First-principles data

crystal  space group  system  functional  result
Ta3V  P21/m, No. 11  spin polarization neglected  DFT-r2SCAN  calculated band gap Eg 0.0 eV
indium vanadate  Cmcm, No. 63  (010)-oriented surface  DFT-r2SCAN  E_surf 0.9 J/m²
TmB12C2  Immm, No. 71  (010)-oriented surface  DFT-r2SCAN  electron work function 4.4 eV
AgRuTaO5  P21/c, No. 14  -  DFT-r2SCAN  volume per atom 12 Å3/atom